When ZrVP (P6̄2m) is calculated with PBEsol, the softest optical mode frequency at q = 0 (negative if unstable) is 155.6 cm⁻¹.